{"formula": "BiOF", "sg": "R-3m", "case": "-2.4% biaxial strain in the (0001) plane", "xc": "PBEsol", "E(ε) − E(0) [meV per atom]": 10.08, "mean biaxial stress (tension positive) [GPa]": -4.228}
{"formula": "GeBiSbTe4", "case": "sheet, strained +1% along both in-plane axes", "xc": "PBE", "E(ε) − E(0) [meV per atom]": 1.346, "avg. in-plane σ2D (tension > 0) [N/m]": 0.992}
{"formula": "HfZrNi2Sn2", "sg": "R3m, No. 160", "case": "+4.5% biaxial strain in (11-20), no Poisson relaxation", "xc": "PBE", "E(ε) − E(0) [meV per atom]": 62.62, "mean biaxial stress (tension positive) [GPa]": 10.50}
{"formula": "CsCl-type LaZn", "case": "-3% biaxial strain in (111), no Poisson relaxation", "xc": "PET-OMAD-S (machine-learned potential)", "E(ε) − E(0) [meV per atom]": 18.37, "mean biaxial stress (tension positive) [GPa]": -4.247}
{"formula": "WSSe", "case": "sheet, strained +0.8% along both in-plane axes", "xc": "GFN1-xTB (tight binding)", "E(ε) − E(0) [meV per atom]": 1.574, "avg. in-plane σ2D (tension > 0) [N/m]": 1.012}
{"formula": "HfSSe", "sg": "P3m1, No. 156", "case": "sheared by +1.5% between the [1-100] and [11-20] axes", "xc": "PBE+D3(BJ)", "E(ε) − E(0) [meV per atom]": 0.860, "shearing stress (τ) [GPa]": 0.802}
{"formula": "MgCdHg3ZnTe6", "sg": "P1, No. 1", "case": "+1.2% strain applied along the [010] axis", "xc": "PET-OMAD-S (machine-learned potential)", "E(ε) − E(0) [meV per atom]": 0.541, "uniaxial stress (tension positive) [GPa]": 0.441}
{"formula": "Sr3Fe2O5", "sg": "Immm, No. 71", "case": "biaxially strained by +0.5% in the (001) plane", "xc": "PBEsol", "remark": "doubtful", "E(ε) − E(0) [meV per atom]": 0.505}
{"formula": "YCuOS", "sg": "Pmm2", "case": "+2.4% biaxial strain in the (001) plane", "xc": "r²SCAN", "E(ε) − E(0) [meV per atom]": 11.74, "mean biaxial stress (tension positive) [GPa]": 4.724}
{"formula": "Na2MgZnAs2", "sg": "P-4m2, No. 115", "case": "biaxially strained by +1% in the (001) plane", "xc": "PET-MAD-S 1.6 (machine-learned potential)", "E(ε) − E(0) [meV per atom]": 1.190, "mean biaxial stress (tension positive) [GPa]": 0.880}
{"formula": "KNbH3", "sg": "Pm-3m, No. 221", "case": "+2% biaxial strain in (111), no Poisson relaxation", "xc": "PET-OMAD-S (machine-learned potential)", "E(ε) − E(0) [meV per atom]": 3.876, "mean biaxial stress (tension positive) [GPa]": 2.470}
{"formula": "wurtzite ZnSe", "sg": "P6_3mc, No. 186", "case": "biaxially strained by -1.5% in the (0001) plane", "xc": "PET-MAD-S 1.6 (machine-learned potential)", "E(ε) − E(0) [meV per atom]": 4.084, "mean biaxial stress (tension positive) [GPa]": -1.961}